Task: estimate the r2SCAN meta-GGA result for Al$_{3}$CuLiNiY$_{3}$ (P$\bar{6}$2c, hexagonal) (+2.4% biaxial strain in the (0001) plane, other dimensions held).
Answer: average nearest-neighbor distance ⟨d$_{NN}$⟩ 2.758 angstrom, shortest bond length from Cu to its first coordination sphere 2.861 angstrom and longest center-to-vertex distance in the Cu coordination polyhedron 2.997 angstrom

Task: estimate the r2SCAN meta-GGA result for Bi$_{2}$Ag$_{6}$SC$_{4}$O$_{16}$ (Fd$\bar{3}$, cubic) (on the lattice of Na6Bi2SC4O16).
Answer: average nearest-neighbor distance ⟨d$_{NN}$⟩ 1.617 angstrom and mean bond length between the Ag site and its 6 nearest neighbours 2.419 angstrom

Task: estimate the r2SCAN meta-GGA result for AuRhTa (I4mm, tetragonal) (-3.6% biaxial strain in the (001) plane, other dimensions held).
Answer: average nearest-neighbor distance ⟨d$_{NN}$⟩ 2.661 angstrom, shortest bond length from Ta to its first coordination sphere 2.611 angstrom and longest center-to-vertex distance in the Ta coordination polyhedron 3.245 angstrom

Task: estimate the DFT (PBEsol) result for FePdCl$_{4}$ (I$\bar{4}$, tetragonal) (spins up-up-down-down).
Answer: average nearest-neighbor distance ⟨d$_{NN}$⟩ 2.238 angstrom

Task: estimate the r2SCAN meta-GGA result for TlFeSe2 (C2/m) (-3% uniaxial strain along [010], other dimensions held) (remark: not the ground state; doubtful).
Answer: average nearest-neighbor distance ⟨d$_{NN}$⟩ 2.458 angstrom, shortest bond length from Tl to its first coordination sphere 3.139 angstrom and longest center-to-vertex distance in the Tl coordination polyhedron 3.362 angstrom

Q: What does DFT (PBEsol) give for IrNdAs (I4$_{1}$md, tetragonal) (on the lattice of NdIrP)?
A: The average nearest-neighbor distance ⟨d$_{NN}$⟩ is 2.577 angstrom and the mean bond length between the As site and its 3 nearest neighbours is 2.340 angstrom.

Task: estimate the r2SCAN meta-GGA result for TaV$_{8}$ (I4/mmm, tetragonal) (+1.5% biaxial strain in the (001) plane, other dimensions held).
Answer: average nearest-neighbor distance ⟨d$_{NN}$⟩ 2.553 angstrom, shortest bond length from Ta to its first coordination sphere 2.739 angstrom and longest center-to-vertex distance in the Ta coordination polyhedron 3.129 angstrom

Q: What does r2SCAN+D3(BJ) give for C$_{6}$H$_{8}$O$_{4}$ (P1, triclinic) (at 3 GPa)?
A: The average nearest-neighbor distance ⟨d$_{NN}$⟩ is 1.092 angstrom, the shortest bond length from O to its first coordination sphere is 0.974 angstrom and the longest center-to-vertex distance in the O coordination polyhedron is 1.437 angstrom.

Q: What does r2SCAN meta-GGA give for TaVAu4Ni2 (C222) (on the lattice of TaVPt4Ni2)?
A: The average nearest-neighbor distance ⟨d$_{NN}$⟩ is 2.677 angstrom and the mean bond length between the Au site and its 12 nearest neighbours is 2.711 angstrom.

Q: What does r2SCAN meta-GGA give for SC16 GaAs (Pa-3) (-4.5% uniaxial strain along [111], other dimensions held)?
A: The average nearest-neighbor distance ⟨d$_{NN}$⟩ is 2.399 angstrom, the shortest bond length from As to its first coordination sphere is 2.386 angstrom and the longest center-to-vertex distance in the As coordination polyhedron is 2.486 angstrom.

Q: What does r2SCAN meta-GGA give for Al$_{4}$Ta$_{2}$Sc (I4/mmm, tetragonal) (on the lattice of ScTa2Ga4)?
A: The average nearest-neighbor distance ⟨d$_{NN}$⟩ is 2.678 angstrom and the mean bond length between the Al site and its 9 nearest neighbours is 2.764 angstrom.

Q: What does HSE06 hybrid DFT give for gahnite (Al$_{2}$ZnO$_{4}$) (+4.5% shear strain between [001] and [110])?
A: The average nearest-neighbor distance ⟨d$_{NN}$⟩ is 1.913 angstrom, the shortest bond length from Zn to its first coordination sphere is 1.937 angstrom and the longest center-to-vertex distance in the Zn coordination polyhedron is 1.971 angstrom.

Task: estimate the r2SCAN meta-GGA result for PbHfMg$_{2}$ (P4/mmm, tetragonal) (+4.5% shear strain between [100] and [001]).
Answer: average nearest-neighbor distance ⟨d$_{NN}$⟩ 3.072 angstrom, shortest bond length from Mg to its first coordination sphere 3.072 angstrom and longest center-to-vertex distance in the Mg coordination polyhedron 3.214 angstrom

Q: What does DFT (PBEsol) give for AlPd3 (Pm-3m) (on the lattice of CrPd3)?
A: The average nearest-neighbor distance ⟨d$_{NN}$⟩ is 2.719 angstrom and the mean bond length between the Al site and its 12 nearest neighbours is 2.719 angstrom.

Task: estimate the DFT (PBEsol) result for Pd$_{2}$Ni$_{5}$Mn (I4/mmm, tetragonal) (on the lattice of MnNi5Cu2).
Answer: average nearest-neighbor distance ⟨d$_{NN}$⟩ 2.418 angstrom and mean bond length between the Pd site and its 12 nearest neighbours 2.537 angstrom

Q: What does r2SCAN meta-GGA give for Zr$_{2}$SrBaAs$_{4}$O$_{16}$ (C2/m, monoclinic) (+1.2% shear strain between [010] and [001])?
A: The average nearest-neighbor distance ⟨d$_{NN}$⟩ is 1.800 angstrom, the shortest bond length from Sr to its first coordination sphere is 2.648 angstrom and the longest center-to-vertex distance in the Sr coordination polyhedron is 2.677 angstrom.